Computed values

HISS predicts that an O vacancy with added H near the interface of amorphous SiO2 on amorphous InGaZnO4 (3.1 Å into the amorphous InGaZnO4 from interface 2) (remark: one site in one model; shallow levels aren't counted; the passivant doesn't stay bonded at the defect; its depth differs with its charge) has an equilibrium charge state for E_F = E_VBM of a-InGaZnO4 of 3 e and a stable charge state with the Fermi level at the conduction band minimum of a-InGaZnO4 of 1 e.